Calculations on the K4Ba10CuNb15O50 (001) surface (P2/m) (on: cation) with r²SCAN yield an adsorption energy of H2O on a metal or metalloid ion of -0.70 eV, an adsorption energy of NH3 on a metal or metalloid ion of -1.27 eV and an adsorption energy of H2O on a metal or metalloid ion less that of NH3 of 0.56 eV.
Calculations on RhPd3Si2 (Pn-3m) (face: (1 1 1)) with r²SCAN yield a surface energy of the lowest termination of (111) of 1.24 J/m² and a work function of the lowest termination of (111) of 4.59 eV.